First-principles data

compound	space group	theory	shear modulus [GPa]	Young's modulus [GPa]	Poisson coefficient	mass per unit volume [g/cm3]	B [GPa]	universal anisotropy index (5G_V/GR + KV/KR − 6)
La₃Rh₉B₂As	P3̄m1, no. 164	r2SCAN	23.6	67.4	0.43	9.57	162	31
Hf₃IrZn₂	P3̄m1, no. 164	r2SCAN	32.6	91.4	0.40	13.5	153	5.4
ScTi₄Pt₅	P4/mmm, no. 123	r2SCAN	89.6	233	0.30	12.8	195	0.61
MnRuAs4	P2/m	r2SCAN	81.2	191	0.18	7.33	94.7	0.75
Ba2VSe5	Cm	r2SCAN+rVV10	15.8	41.1	0.30	5.02	34.5	0.60
Sr6PdAu2	Pnnm	r2SCAN	9.3	24.4	0.31	4.61	21.6	0.10
SrRhIr2Ga4	R-3m	r2SCAN	55.7	142	0.28	10	100	1.2
TiCrRhZn	F4̄3m, no. 216	r2SCAN	85.4	219	0.28	7.91	165	0.69